{"compound": "(010) Ga2 Te3 surface", "space_group": "Cc", "system": "sites: 1", "method": "the study of adsorption in the RPA (on RPBE's orbitals and r2SCAN's structures)", "H adsorption energy (RPA) [eV]": 0.40}